[HSE06+D3] Br₂ICl (C2/m), biaxially strained by -3% in the (001) plane: volume = 35.9 Å³/atom
[DFT-HSE06] InGa₄PAs₄ (R3m), biaxially strained by +0.75% in the (0001) plane: volume = 23.8 Å³/atom